[r2SCAN meta-GGA] Al6Sb5As [Pm], +1.5% uniaxial strain along [100]: computed VBM–CBM gap = 1.02 eV